DFT results

At the DFT (PBE) level, monoclinic Ti$_{4}$N$_{4}$SO (Cm) shows a static permittivity of 13.

At the r²SCAN+D3(BJ) level, a 2D form of monoclinic ordered H$_{2}$Cd$_{0.5}$Zn$_{0.5}$O$_{2}$ (P2/m) (thickness of 2 layers) shows an ionization energy of 4.3 eV.